Computed values

Task: estimate the DFT-r2SCAN result for Fe5NiAs6 (Cm).
Answer: density ρ 7.52 g/cm3, cohesive energy per atom 3.87 eV/atom and density of states at the Fermi level 0.366 per eV per atom

Q: What does DFT-r2SCAN give for SrNbF6 (Fm-3m) (remark: the magnetic order is undecided)?
A: The largest site-resolved magnetic moment is 0.48 μB, the magnetization is 0.00 T and the ferromagnetic stabilization energy relative to the lowest competing magnetic order is -1 meV per magnetic atom.

Task: estimate the DFT-PBE result for orthorhombic KBCl₄ (Cmc2₁).
Answer: formation energy per atom -1.37 eV/atom

Task: estimate the DFT-r2SCAN result for orthorhombic GdNBr₃ (F222).
Answer: density ρ 3.28 g/cm3, formation energy with respect to competing phases 11 meV/atom and cohesive energy per atom 4.25 eV/atom

Task: estimate the DFT-HSE06 result for RbNa2H3 (Immm).
Answer: computed minimum vertical gap between the valence and conduction bands 4.17 eV

Task: estimate the r2SCAN linear response result for orthorhombic CuSr₂O₃ (Immm).
Answer: spin-wave bandwidth (linear response) 502 meV, linear-response Curie–Weiss temperature ΘCW -323 K and spin-wave velocity (linear response) 286.2 km/s

Q: What does DFT-r2SCAN give for tetragonal CuOs₂VTi₄ (P4/mmm)?
A: The bulk modulus B0 is 189 GPa.

Task: estimate the DFT-PBE result for triclinic HgY₂F₇ (P1̄).
Answer: computed band gap Eg 3.01 eV

Q: What does HSEsol give for tetragonal Be₃P₂ (I4₁/acd)?
A: The formation energy per atom is -0.33 eV/atom.

Task: estimate the r2SCAN+D4 result for monoclinic AsO₂Cl₃ (Cc).
Answer: density ρ 2.43 g/cm3 and formation energy with respect to competing phases 158 meV/atom

Q: What does DFT-r2SCAN give for cubic CsSnBr3 (Pm-3m)?
A: The density ρ is 4.13 g/cm3 and the cohesive energy per atom is 2.94 eV/atom.

Task: estimate the r2SCAN+rVV10 result for orthorhombic BaCsBr₃ (Cmcm).
Answer: volume 41.7 Å³ per atom